Computed values

ordered Sn$_{0.25}$Si$_{0.75}$C (P$\bar{4}$3m, no. 215), P incorporated on the Sn sublattice, substituted fraction x = 1/4; PET-OMat-S (machine-learned potential); energy of substitution -2.2 eV
Ge7 Si5 (P3m1, no. 156), Sb incorporated on the Si sublattice (site 4 of 5), substituted fraction x = 1/15; SCAN (remark: doubtful: it includes the strain energy of another functional's geometry); energy of substitution 1.0 eV
Al3 Ga2 In1 N6 (P1, no. 1), Mg incorporated on the Ga sublattice (site 2 of 2), substituted fraction x = 1/4; DFT-PBE; energy of substitution 1.1 eV
Cu1 Fe1 Ni1 (P3m1, no. 156), Mn incorporated on the Fe sublattice, substituted fraction x = 1/9; MACE-MPA-0 (machine-learned potential); energy of substitution 0.0 eV
scandium aluminate (R32, no. 155), Ga incorporated on the Al sublattice, substituted fraction x = 1/8; DFT (LDA) (remark: doubtful: it includes the strain energy of another functional's geometry); energy of substitution 3.0 eV
ordered Hf$_{0.5}$Ti$_{0.5}$O$_{2}$ (Pmc2$_{1}$, no. 26), In incorporated on the Ti sublattice, substituted fraction x = 1/4; vdW-DF (remark: doubtful: it includes the strain energy of another functional's geometry); energy of substitution 7.3 eV
Al1 In3 N1 Sb3 (R3m, no. 160), Se incorporated on the N sublattice, ε$_{biaxial}$ = +1.2%, strain plane (0001) in the ordered-cell basis, doping level 1/4; RPBE (remark: doubtful: it includes the strain energy of another functional's geometry); energy of substitution -1.9 eV
Ga2 In2 Se3 Te1 (P1, no. 1), Br incorporated on the Se sublattice (site 1 of 3), ε$_{biaxial}$ = +1%, strain plane (100) in the ordered-cell basis, doping level 1/12; r²SCAN+rVV10; energy of substitution 0.8 eV
WTiTe4 (P-6m2), As substituting for Te (next to 3 W), 1 in 16; DFT (LDA) (remark: doubtful: it includes the strain energy of another functional's geometry); energy of substitution 0.7 eV
ordered MgS$_{0.5}$Se$_{0.5}$ (R3m, no. 160), Sb incorporated on the Mg sublattice (next to 3 S and 1 Se), substituted fraction x = 1/14; DFT (LDA) (remark: doubtful: it includes the strain energy of another functional's geometry); energy of substitution 4.0 eV
Ru2Al3 (I4/mmm), Cd substituting for Al (next to 9 Al and 5 Ru), 1 in 27; r²SCAN+D3(BJ); energy of substitution 2.6 eV
Ag1 Cu1 In4 (I422, no. 97), Li incorporated on the Ag sublattice, substituted fraction x = 1/4; DFT-PBEsol; energy of substitution -0.4 eV
TaNbN2 (P-6), O substituting for N, 1 in 18; MACE-MPA-0 (machine-learned potential); energy of substitution -1.2 eV
calcite-type aluminum orthoborate, Zn incorporated on the B sublattice, substituted fraction x = 1/8; DFT (LDA) (remark: doubtful: it includes the strain energy of another functional's geometry); energy of substitution 6.5 eV
Sc (Fm-3m), Hf substituting for Sc, 1 in 27; vdW-DF (remark: doubtful: it includes the strain energy of another functional's geometry); energy of substitution 0.1 eV
S4 Se2 Te1 Zn7 (R3m, no. 160), Bi incorporated on the Zn sublattice (site 5 of 7), substituted fraction x = 1/21; DFT-r2SCAN; energy of substitution 3.2 eV
As1 In2 N1 (P3m1, no. 156), O incorporated on the N sublattice, substituted fraction x = 1/9; SevenNet-l3i5 (machine-learned potential); energy of substitution -2.6 eV
ordered PtS$_{0.5}$Se$_{1.5}$ (P3m1, no. 156), Cl incorporated on the S sublattice, substituted fraction x = 1/4; r²SCAN+rVV10 (remark: doubtful: it includes the strain energy of another functional's geometry); energy of substitution 0.3 eV
Hg2 La1 (P6/mmm, no. 191), Ca incorporated on the La sublattice, -3% (0001) epitaxial strain, dopant fraction 1/12; PET-OMat-S (machine-learned potential); energy of substitution 0.1 eV
ordered Ge$_{1.5}$Si$_{1.5}$N$_{4}$ (P$\bar{6}$, no. 174), Ga incorporated on the Ge sublattice, substituted fraction x = 1/6; PET-OMat-S (machine-learned potential); energy of substitution 0.5 eV
C4 Si3 Ti1 (P$\bar{4}$m2, no. 115), Hf incorporated on the Ti sublattice, substituted fraction x = 1/4; DFT-PBE (remark: doubtful: it includes the strain energy of another functional's geometry); energy of substitution 0.3 eV
ordered NbS$_{1.5}$Se$_{0.5}$ (P3m1, no. 156), As incorporated on the Se sublattice, substituted fraction x = 1/4; PET-OMAD-S (machine-learned potential) (remark: doubtful: it includes the strain energy of another functional's geometry); energy of substitution 1.4 eV
Al4 Ni3 Pt1 (P4/mmm, no. 123), Ga incorporated on the Ni sublattice (site 1 of 2), substituted fraction x = 1/12; SevenNet-0 (machine-learned potential); energy of substitution 1.4 eV
As4 Cd2 In1 V1 (I$\bar{4}$, no. 82), Tl incorporated on the Cd sublattice (site 2 of 2), substituted fraction x = 1/8; DFT-PBE; energy of substitution 0.2 eV
C1 Hf1 N2 Zr2 (P$\bar{3}$m1, no. 164), B incorporated on the C sublattice, substituted fraction x = 1/4; PET-MAD-S 1.6 (machine-learned potential); energy of substitution 1.0 eV
epsilon-indium sulfide, Ge incorporated on the In sublattice, substituted fraction x = 1/12; DFT (LDA); energy of substitution 1.3 eV
As1 Ga1 In1 Sb1 (R3m, no. 160), Ge incorporated on the Sb sublattice, substituted fraction x = 1/7; DFT-PBE; energy of substitution 0.4 eV
C6 Si5 Sn1 (R3, no. 146), Bi incorporated on the Sn sublattice, substituted fraction x = 1/4; PET-OMat-S+D3(BJ) (machine-learned potential); energy of substitution 2.3 eV
ordered NaCl$_{0.8}$Br$_{0.2}$ (C2/m, no. 12), K incorporated on the Na sublattice (site 3 of 3), substituted fraction x = 1/15; r²SCAN+rVV10 (remark: doubtful: it includes the strain energy of another functional's geometry); energy of substitution 0.0 eV
K2Na3Br5 (I4/mmm), Sr substituting for K, 1 in 10; r²SCAN+D4 (remark: doubtful: it includes the strain energy of another functional's geometry); energy of substitution 1.0 eV
cubic SrTiO3 (Pm-3m), Ba substituting for Sr, 1 in 8; DFT-PBEsol (remark: doubtful); energy of substitution 0.3 eV
alpha-Si3N4 (P31c), Ce substituting for Si (site 2 of 2), 1 in 12; PBE+D3(BJ) (remark: doubtful: it includes the strain energy of another functional's geometry); energy of substitution 2.4 eV